Calculated properties

| compound | symmetry | case | theory | remark | result |
|---|---|---|---|---|---|
| Cp adsorbed on Co/Si-terminated CoSi(100) | - | - | rev-vdW-DF2 | this method missed its lab check | formation energy (against CH4(g) and H2(g)) 4.79 eV |
| Zr adatom on Al-terminated L12 Al3Zr(110) | - | unreconstructed, termination with the lowest surface energy | r²SCAN | not checked against measurements; uses lower magnetic states in which it wasn't relaxed | Vineyard attempt frequency (along [001]) 94 THz; magnitude of the saddle's imaginary frequency (along [001]) 2.2 THz |
| gas-phase reaction Ru(acac)2(CO)2 → Ru(acac)(CO)2 + acac | - | acac: acetylacetonate | a collision-limit estimate on PBE0-D3(BJ) with Lindemann falloff | not checked against measurements | log10 of an upper bound on the rate constant in s⁻¹ (300 °C, in 100 Pa of N2) -5.2 |
| bare Cu(111) | - | reaction HfCl4 → HfCl3* + Cl* at a full inhibitor layer of butyl(dimethylamino)dimethylsilane (bound by SiMe2(nBu)(NMe2) → SiC8H20N* + ½ H2; 1.3 per nm²), 1.48 nm² cell | r2SCAN+rVV10 | not checked against measurements; the top may be a constrained point on the way into the layer | transition-state energy (relative to the separated reactants) -0.58 eV; shift of the transition-state energy by the inhibitor (inhibited less uninhibited surface, each at its best site) 0.54 eV |
| amorphous phase of In-Ga-Zn-O with 4:1:1 cation stoichiometry | - | O atom (neighbours Ga at 1.79 Å (which has 4 O), Zn at 1.90 Å (4 O), In at 2.06 Å (6 O)), defect-free, melt-quenched sample 1, broadened by 1 eV, energy scale aligned to the experimental peak of ZnO | r2SCAN with half a core hole | such values missed their lab check; a learned potential made the glass | onset of the O K-edge absorption (where the cross-section reaches 0.25 Mb) 532.47 eV; centroid of the O K-edge absorption (over 528 to 548 eV) 539.11 eV; peak energy of the O K-edge absorption (1st of 3 peaks) 534.6 eV; peak energy of the O K-edge absorption (2nd of 3 peaks) 539.1 eV; peak energy of the O K-edge absorption (3rd of 3 peaks) 543.1 eV |
| amorphous InGaZnO4 of low density (4.75 g/cm³) | - | O atom (bonded to 1 Ga and 2 Zn; 3.92 Å from the defect) at interstitial H (charge +1; as a hydroxyl; nearest metals Ga at 2.4 Å, Zn at 2.5 Å, Zn at 2.7 Å, Zn at 2.7 Å and Zn at 3.2 Å) | r²SCAN | such values missed their lab check; a learned potential made the glass | quadrupole coupling C_Q of ¹⁷O 5.44 MHz; field-gradient asymmetry η 0.58 |
| bare Co(0001) | - | reaction [C2H3O2]* + Ru(tmm)(CO)3 → [C2H3O2]Ru(tmm)(CO)2* + CO (Ru(tmm)(CO)3 = tricarbonyl(trimethylenemethane)ruthenium) at a full inhibitor layer of acetic acid (bound by AcOH → C2H3O2* + ½ H2; 6.8 per nm²), less one molecule per cell,, 1.47 nm² cell, gas at 10 Pa | transition-state theory on rev-vdW-DF2//r2SCAN+rVV10 | not checked against measurements; an upper limit; from a constrained structure, not a true saddle; the final products' energy is unknown; the true top may be higher; with estimated vibrations | log10 of the net rate per site in s⁻¹, ignoring competing reactions (150 °C) -16.2; log10 of the net rate per site in s⁻¹, ignoring competing reactions (250 °C) -13.4; log10 of the net rate per site in s⁻¹, ignoring competing reactions (350 °C) -11.4 |
| gas-phase reaction Ga(allyl)3 → Ga(allyl)2 + allyl | - | - | a collision-limit estimate on CCSD(T)//PBE0-D3(BJ) | not checked against measurements; the program warned about an electronic state | log10 of an upper bound on the high-pressure rate constant in s⁻¹ (200 °C) -8.3; log10 of an upper bound on the high-pressure rate constant in s⁻¹ (300 °C) -3.5; log10 of an upper bound on the high-pressure rate constant in s⁻¹ (400 °C) -0.1 |
| the reaction SiH3SiH2SiH2* → SiH3SiH2* + SiH2* on Si-terminated TiSi(210) (axes b < c < a) | - | - | RPBE//rev-vdW-DF2 | not checked against measurements; an adsorbate has partly split | reaction energy (each species adsorbed separately) -0.15 eV |
| amorphous phase of In-Ga-Zn-O with 3:1:2 cation stoichiometry | - | O atom (bonded to 2 In, 1 Ga and 1 Zn at 1.93 to 2.20 Å), no defects, quench #7 | r²SCAN | such values missed their lab check; a learned potential made the glass | quadrupole coupling C_Q of ¹⁷O 1.05 MHz; field-gradient asymmetry η 0.87 |
| gas-phase dissociation Ta(NEt2)3⁺ → Ta(NEt2)2⁺ (rearranged) + NEt2 | - | - | ωB97M-V//ωB97X-D3(BJ) | not checked against measurements; a ground state's spin is unsure; spin-contaminated | dissociation energy at 0 K 4.43 eV |
| 3-atom tantalum cluster on the (0001) surface of titanium | - | lowest-energy geometry found, no chemical reaction with the support | GGA-PBEsol | the same calculation in r2SCAN+rVV10 missed its lab check; includes a change of the slab's own moment; the program warned about an electronic state; the slab's magnetism may be an artefact | energy to detach one atom as an isolated adatom 1.95 eV |
| the gas-phase dissociative ionization e⁻ + NbOF3 → NbF3⁺ + O + 2 e⁻ | - | - | r2SCAN-D4//ωB97X-D3(BJ) | not checked against measurements | thermochemical threshold energy at 0 K 16.11 eV |
| gaseous Mo(CO)2(CNMe) | - | name: dicarbonyl(methyl isocyanide)molybdenum | ωB97X-D3(BJ) | - | Hirshfeld charge on the Mo atom 0.45 e; Hirshfeld charge on each carbonyl ligand -0.23 e; Hirshfeld charge on the methyl isocyanide ligand 0.00 e |
| CH3NHCH adspecies on the Si termination of CoSi2(111) | - | - | rev-vdW-DF2 | this method missed its lab check | formation energy (against CH4(g), NH3(g) and H2(g)) 1.86 eV |
| cubic Au | Fm-3m | interstitial B atom | RPBE | not checked against measurements | formation energy relative to that of B's most stable site 0.00 eV |